Computed values

crystal & space group & theory & optical reflectivity R at 450 nm [%] & optical reflectivity R at 550 nm [%] & optical reflectivity R at 633 nm [%] & optical reflectivity R at 650 nm [%] \\
\hline
Pd8Sb2S & C2/m & r²SCAN & 46 & 48 & 52 & 53 \\
HfNb₃Sn₂C₂ & P3m1, #156 & r²SCAN & 47 & 47 & 50 & 51 \\
CaVRh₂ & P4/mmm, #123 & r²SCAN & 55 & 59 & 58 & 57 \\
Ru₂TaIn & P4/mmm, #123 & r²SCAN & 55 & 56 & 52 & 51 \\
ScHf₂Si₂ & P4/mbm, #127 & r²SCAN & 44 & 51 & 49 & 48 \\
Ba₂In₅Ge₃ & P-4m2, #115 & r²SCAN & 61 & 62 & 61 & 62 \\
TiPd₂Zn & I4/mmm, #139 & r²SCAN & 46 & 53 & 54 & 55 \\
MnFe₇ & Im-3m, #229 & r²SCAN & 46 & 47 & 49 & 50 \\